{"compound": "NH4V(NH3)O(PO4)", "space_group": "P21", "method": "r2SCAN+U+rVV10", "mean atomic volume [A^3/atom]": 8.5}
{"compound": "phe-beryllium phosphorus nitride", "method": "r2SCAN", "mean atomic volume [A^3/atom]": 9.3}
{"compound": "NiV3O8", "space_group": "C2", "method": "r2SCAN+U", "mean atomic volume [A^3/atom]": 19.3}
{"compound": "Cu2InAlSe2S2", "space_group": "P1", "method": "r2SCAN", "mean atomic volume [A^3/atom]": 21.3}